Q: What does DFT-HSE06 give for CaMgZn₂Al (100) (I-4m2) (10.5 Å film)?
A: The DOS within ~0.2 eV of E_F is 0.438 states/eV per atom.

Task: estimate the DFT-r2SCAN result for ScO (11-20) (R-3m) (6.6 Å film).
Answer: specific surface energy 1.16 J m⁻²

Task: estimate the r²SCAN+SOC result for HfTaNb (11-20) (P3m1) (4.7 Å film).
Answer: DOS within ~0.2 eV of E_F 1.271 states/eV per atom

Task: estimate the DFT-r2SCAN result for a neutral missing vanadium atom (site 1 of 3) in TiV₃O₈ (Pm) (24-atom cell).
Answer: computed width of the largest electronic gap close to E_F 1.797 eV and computed occupied-unoccupied gap 0.245 eV

Task: estimate the DFT-PBEsol result for FrAuSe (Cmcm).
Answer: enthalpy of formation -0.66 eV per atom

Task: estimate the DFT-PBEsol result for a neutral Al vacancy (site 2 of 4) in In2Al4N5As (P3m1) (48-atom cell, from the pure elements) (remark: doubtful).
Answer: E_form 0.39 eV

Task: estimate the DFT-HSE06 result for AuCuIn₄ (101) (P4/mmm) (7.4 Å film).
Answer: computed bandgap 0.00 eV

Q: What does DFT-r2SCAN give for Ti incorporated on the Sc sublattice in ScGeTaO₆ (P4₂nm) (1 in 4)?
A: The total spin moment per cell is 1 Bohr magnetons and the max. atomic spin moment m_s is 0.588 Bohr magnetons.

Task: estimate the HISS+SOC result for a sheet of Ga2TeSe (Pnma) (2 layers).
Answer: CBM depth below vacuum 3.68 eV

Task: estimate the WC result for Sb incorporated on the Se sublattice (5-fold site) in In₄Se₃S₂ (C2/m) (16.7% Sb).
Answer: DOS within ~0.4 eV of E_F 0.238 states/eV per atom

Q: What does PET-OMat-S (machine-learned potential) give for FeCo₃Pt₂Ni₆ (Immm)?
A: The transverse elastic wave velocity in the polycrystal is 2.770 km/s and the Debye temperature from elastic constants is 404.4 K.

Q: What does sX-LDA give for TlHgInCl₆ (P312)?
A: The computed width of the largest electronic gap close to E_F is 3.748 eV and the computed occupied-unoccupied gap is 3.748 eV.